optB88-vdW gives ordered In0.5Al0.5S(100) [C2] (t_film = 20.0 Å) a CBM depth below vacuum of 3.5 eV.